Simulation summary

| crystal | symmetry | system | theory | result |
|---|---|---|---|---|
| TiVO4 | Pmma | (110) surface, 6.6 Å film | WC | magnetic moment 0.2 μB/atom |
| TeSe2 | C2, monoclinic | 2D sheet, 1 layer thick | rVV10 | conduction-band effective mass 0.37 m_0 |